r2SCAN+rVV10 gives the band of the antisymmetric C-H stretch of CH3 bonded to C (12 modes per cell) at the reacting site after the step Si-H* + Mo(NtBu)2(NMe2)2 → Si-Mo(NtBu)2(NMe2)* + HNMe2 on (2×1)-reconstructed Si(100) surface with each dimer atom capped by a single H (1.2 nm² cell) (remark: the product may have lower forms) a lower end of the band's harmonic frequency range of 3085 1/cm, a ν̃_harm of the band's highest-wavenumber component of 3118 1/cm, a harmonic frequency ω seen with the IR field perpendicular to the surface plane of 3105 1/cm and a harmonic IR band position for light polarized parallel to the surface of 3098 1/cm. r2SCAN+rVV10 gives the band of the umbrella of CH3 bonded to N (mixed with the antisymmetric deformation of CH3 bonded to N; 7 modes per cell) at the reacting site after the step Ti(NMe2)4 → Ti(NMe2)3* + NMe2* on bare Ru(0001) (1.0 nm² cell) (remark: such values missed their lab check in r2SCAN+rVV10; the product may have lower forms) a lower end of the band's harmonic frequency range of 1398 1/cm and a ν̃_harm of the band's highest-wavenumber component of 1438 1/cm. r2SCAN+rVV10 predicts that the band of the antisymmetric C-H stretch of CH3 bonded to C (mixed with the antisymmetric C-H stretch of CH2 bonded to C and Zn; 3 modes per cell) at the reacting site after the step O-H* + ZnEt2 → O-ZnEt* + C2H6 on amorphous InGaZnO4 with 6.9 OH per nm² (1.2 nm² cell) (remark: such values missed their lab check in r2SCAN+rVV10; one small patch, and a learned potential made the glass; noisy force constants; the product may have lower forms) has a lower end of the band's harmonic frequency range of 3053 1/cm, a ν̃_harm of the band's highest-wavenumber component of 3076 1/cm, a harmonic frequency ω seen with the IR field perpendicular to the surface plane of 3053 1/cm and a harmonic IR band position for light polarized parallel to the surface of 3074 1/cm. r2SCAN+rVV10 gives the band of the antisymmetric deformation of CH3 bonded to C (4 modes per cell) at the reacting site after the step O-HfCl3* + iPrOH → O-HfCl2(OiPr)* + HCl (earlier: HfCl4 binds at O-H and loses Cl as HCl) on OH-terminated α-cristobalite SiO2(101) with 4.9 single Si-OH groups per nm² (1.6 nm² cell) (remark: such values missed their lab check in r2SCAN+rVV10; the product may have lower forms) a lower end of the band's harmonic frequency range of 1462 1/cm and a ν̃_harm of the band's highest-wavenumber component of 1493 1/cm. r2SCAN+rVV10 predicts that the band of the C-H stretch of CH bonded to two C and Co (the higher in wavenumber of 2 such; 3 modes per cell) at the reacting site after the step CoCp(CO)2 → Co(C5H5)(CO)* + CO* on clean Mo(110) (1.1 nm² cell) (remark: such values missed their lab check in r2SCAN+rVV10; the product may have lower forms) has a lower end of the band's harmonic frequency range of 3216 1/cm and a ν̃_harm of the band's highest-wavenumber component of 3235 1/cm. r2SCAN+rVV10 gives the band of the O-H stretch of weakly hydrogen-bonded OH bonded to three Mg (2 modes per cell) at the reacting site after the step O-H* + Hf(NMe2)4 → O-Hf(NMe2)3* + HNMe2 on hydroxylated MgO(111) at a bridging-OH coverage of 13.1 per nm² (0.9 nm² cell) (remark: such values missed their lab check in r2SCAN+rVV10; the product may have lower forms) a lower end of the band's harmonic frequency range of 3888 1/cm and a ν̃_harm of the band's highest-wavenumber component of 3895 1/cm. r2SCAN+rVV10 gives the band of the antisymmetric Al-N stretch of NH bonded to three Al (9 modes per cell) on AlN(10-10) slab with a single H adsorbed on every top-layer N and a single OH on every top-layer Al (0.9 nm² cell) a lower end of the band's harmonic frequency range of 649 1/cm and a ν̃_harm of the band's highest-wavenumber component of 687 1/cm. r2SCAN+rVV10 gives the band of the Hf-O stretch of O bonded to C and Hf (mixed with the motion of the slab's own bonds; skeletal bend at Al bonded to six O; 2 modes per cell) at the reacting site after the step O-H* + Hf(OMe)4 → O-Hf(OMe)3* + MeOH on OH-terminated α-Al2O3(0001) with 15.3 bridging OH nm⁻² (1.4 nm² cell) (remark: such values missed their lab check in r2SCAN+rVV10; the product may have lower forms; less sure, as it couples to atoms that were held) a lower end of the band's harmonic frequency range of 421 1/cm and a ν̃_harm of the band's highest-wavenumber component of 451 1/cm.